As₂BiLa₆S₃ in C2/m, No. 12 by r2SCAN+rVV10 => second-order elastic constant C46 -11.2 GPa
CsI₆MgV in C2, No. 5 by r2SCAN+U+rVV10 => net magnetic moment μ 0.2 μB per atom